DFT results

Compound & Space group & System & Theory & Remark & ⁶¹Ni anisotropic hyperfine interaction constant b (A$_{∥}$ = a + 2b) [MHz] \\
\hline
monoclinic ZrO2 & P21/c & Ni on Zr's site, charge +1, spin 1/2, about C1 symmetry, nucleus: Ni with 6 O at 1.84 to 2.05 Å, part of the defect, 1.93 Å from the atom with the most spin & DD-PBE0 on HSE06 geometries & transition-metal guests' couplings missed their lab check; a lower, rearranged state exists; the orbital term is left out, and may be large & -1.47 \\
α-alumina & R$\bar{3}$c, no. 167 & point defect Ni$_{\mathrm{i}}$, charge +3, spin 1/2, about Ci symmetry, nucleus: Ni with 6 O at 1.85 to 1.98 Å and 2 Al at 2.27 to 2.28 Å, part of the defect and with the most spin & DD-PBE0 on HSE06 geometries & transition-metal guests' couplings missed their lab check; the orbital term is left out, and may be large & -74.1 \\